First-principles data

TaVPt2Al2 (P-4m2) / MACE-MPA-0 (machine-learned potential) / formation enthalpy: -0.51 eV per atom
ZrNbMo (Imma) / HSE06 hybrid DFT (remark: doubtful: it includes the strain energy of another functional's geometry) / formation enthalpy: -0.07 eV per atom
monoclinic Cu₂SiS₃ (Cc) / r2SCAN-L / formation enthalpy: -0.52 eV per atom
TaNi₂B₄ (Immm) / PET-OMat-S (machine-learned potential) / formation enthalpy: -0.42 eV per atom
Ca3PbGa4O10 (P1) / DFT (PBEsol) / formation enthalpy: -2.21 eV per atom
delafossite ScCuO₂ (R-3m) / DFT-LDA / formation enthalpy: -2.65 eV per atom
ZrWSn₂S₈ (C2/m) / r2SCAN+D3(BJ)-ATM / formation enthalpy: -0.85 eV per atom
Ti₂V₃Pd (R-3m) / TM / formation enthalpy: -0.14 eV per atom
double perovskite Ba₂ScSbO₆ / SevenNet-l3i5 (machine-learned potential) / formation enthalpy: -2.67 eV per atom
Sn₂SiC (P3m1) / vdW-DF-cx (remark: doubtful: it includes the strain energy of another functional's geometry) / formation enthalpy: 0.40 eV per atom
V₃Cu₄ (P6/mmm) / r2SCAN meta-GGA / formation enthalpy: 0.24 eV per atom
Mg2Hg2ZnSe5 (R3m) / DFT (PBEsol) / formation enthalpy: -0.68 eV per atom
Hf2ZrSe5S (Cm) / PET-MAD-S 1.6 (machine-learned potential) / formation enthalpy: -1.53 eV per atom
Ga2CO (R-3m) / DFT (PBEsol) / formation enthalpy: -0.39 eV per atom
InBiO4 (Cmmm) / r2SCAN+D3(BJ) / formation enthalpy: -1.34 eV per atom
Pt₆ZnSb (Fm-3m) / DFT (PBEsol) / formation enthalpy: -0.28 eV per atom